NaTlS₂ (space group I4/mcm), element: Na
functional: r2SCAN, harmonic
lowest Γ-point optical phonon frequency (r2SCAN, negative if imaginary): 21 1/cm
r2SCAN wavenumber of the highest optical mode at Γ excluding the non-analytical term: 316 1/cm
lowest phonon frequency at cell-doubling wave vectors from r2SCAN (negative values denote imaginary modes): 15 1/cm
max. imag. phonon freq. (r2SCAN, listed as negative, 0 if none): 0 1/cm
highest phonon frequency calculated with r2SCAN: 316 1/cm
⟨ω_ph⟩ (r2SCAN): 143 1/cm